Calculated properties

[RPBE//r2SCAN+rVV10] β-Si₃N₄(0001) with surface densities of 6.0 NH₂/nm² and 6.0 NH/nm², etch step (*N)2(*NH)Si(NH2) + HF(g) + HF(g) → (*N)2(*NH)SiF + HF(g) + NH3(g) (HF replacing NH2, with a second HF as the proton's relay), surface unit cell of 1.50 nm² (remark: not checked against measurements; a proton is already shared or passed in the adsorbed state): ΔE_co-ads of the two molecules prior to reaction (negative means binding) = -0.99 eV
[HSE06-D3(BJ)//r2SCAN+rVV10] H/Si(110) at a coverage of one H on every top-layer Si atom, etch step (*Si)(*SiH)2SiF + HF(g) + NH3(g) → (*SiH)2SiF2 + *SiH + NH3(g) (HF breaking the Si-Si back bond, with NH3 as the proton's relay), 1.25 nm² supercell (remark: not checked against measurements): pre-reaction coadsorption energy of the two molecules (negative values indicate binding) = -0.94 eV, energy of the separated products relative to the separated reactants = -0.79 eV, reaction energy before product desorption (relative to isolated reactants) = -0.98 eV, energy required to desorb the volatile reaction product = 0.20 eV
[ωB97M-V//r2SCAN+rVV10] α-cristobalite SiO₂(101) surface with a single-silanol density of 4.9 nm⁻², reaction O-VO(OiPr)2* + H2O + H2O → O-VO(OH)(OiPr)* + iPrOH + H2O (co-reactant's ligand exchange; following O-H* + VO(OiPr)3 → O-VO(OiPr)2* + iPrOH; the grafted V is bonded to one O of the surface), surface cell area 1.63 nm² (remark: not checked against measurements): joint adsorption energy of the two molecules in the pre-reaction state, bound if negative = -1.26 eV, overall reaction energy, from separated reactants to separated products = 0.41 eV, best-site reaction energy including product desorption, from separated reactants to separated products (best of the sites found) = 0.33 eV, energy of the adsorbed products relative to the separated reactants, before desorption = -0.78 eV, energy required to desorb both gaseous products = 1.18 eV
[ωB97M-V//r2SCAN+rVV10 with a CCSD(T) cluster correction] Ge(100)-(2×1):H,SH in which every dimer carries one SH and one H and every SH sits on the same side of the row, etch step (*Ge)2(*GeH)Ge(SH) + HF(g) + HF(g) → (*Ge)2(*GeH)GeF + HF(g) + H2S(g) (HF replacing SH, with a second HF as the proton's relay), one Ge atom whose starting neighbours are S at 2.26, Ge at 2.45, Ge at 2.46 and Ge at 2.50 Å, A = 1.28 nm² (remark: not checked against measurements): ΔE_co-ads of the two molecules prior to reaction (negative means binding) = -0.85 eV
[RPBE//r2SCAN+rVV10] (OH + H)/Si₀.₅Ge₀.₅(100) (one Si–OH and one Ge–H per dimer, alternate sides of the row), etch step (*Ge)2(*GeH)Si(OH) + H2O(g) + H2O(g) → (*Ge)2Si(OH)2 + *GeH2 + H2O(g) (H2O breaking the Si-Ge dimer bond, with a second H2O as the proton's relay), Si site, starting coordination 1 O (1.66 Å) + 3 Ge (2.39, 2.39, 2.46 Å), rupture of the 2.46 Å bond, lateral cell area 1.22 nm² (remark: not checked against measurements; one random arrangement of the alloy): pre-reaction coadsorption energy of the two molecules (negative values indicate binding) = -0.56 eV, energy of the separated products relative to the separated reactants = -0.30 eV, ΔE on going from isolated reactants to isolated products at the preferred site among those tested = -0.35 eV, reaction energy before product desorption (relative to isolated reactants) = -0.32 eV, energy required to desorb the volatile reaction product = 0.03 eV
[ωB97M-V//r2SCAN+rVV10] OH/H-terminated GaAs(110) (OH on every top Ga, H on every top As), etch step *Ga + *AsH + HF(g) + NH3(g) → *Ga-F + *AsH-H + NH3(g) (HF splitting its H-F bond over Ga and AsH, with NH3 as the proton's relay), surface unit cell of 1.35 nm² (remark: not checked against measurements; the surface is metastable, as it has a lower form): ΔE_co-ads of the two molecules prior to reaction (negative means binding) = -1.36 eV
[HSE06-D3(BJ)//r2SCAN+rVV10] amorphous Si₂N₂O surface bearing 1.7 NH₂ groups, 3.4 OH groups and 3.4 NH groups per square nanometer, etch step (*NH)2(*O)SiF + HF(g) + NH3(g) → (*NH)2SiF2 + *OH + NH3(g) (HF breaking the Si-O back bond, with NH3 as the proton's relay), Si–F = 1.59 Å, Si–O = 1.64 Å and Si–N = 1.69/1.71 Å at the reacting Si before scission of its 1.64 Å bond, 1.18 nm² supercell (remark: not checked against measurements; a proton is already shared or passed in the adsorbed state; one patch of a glass that a learned potential made; one site of one small amorphous model; the surface is metastable, as it has a lower form): pre-reaction coadsorption energy of the two molecules (negative values indicate binding) = -1.54 eV
[ωB97M-V//r2SCAN+rVV10] chlorinated rutile TiO₂(110) surface with 2.6 terminal and 2.6 bridging Cl atoms per nm², etch step *TiCl2 + *O + HF(g) + H2O(g) → *TiCl2-F + *O-H + H2O(g), where F is shared with Ti (HF splitting its H-F bond over TiCl2 and O, with H2O as the proton's relay), initial bond lengths of one Ti at the site: Ti–O 1.83, 1.84, 1.96, 2.01 Å and Ti–Cl 2.47, 2.50 Å, 1.15 nm² cell (remark: not checked against measurements; includes the strain of a crowded layer; sensitive to the slab's thickness): ΔE_co-ads of the two molecules prior to reaction (negative means binding) = -2.21 eV